First-principles data

RPBE//rev-vdW-DF2 predicts that a layer of adsorbed Al(CH3) on the Al/Cu-terminated (101) facet of θ-CuAl2 (1.41 nm² cell) (remark: not checked against measurements) has a ΔE_f per adsorbate at 10.7 nm^-2 vs. Al(s), CH4(g), H2(g), mean of 1.00 eV.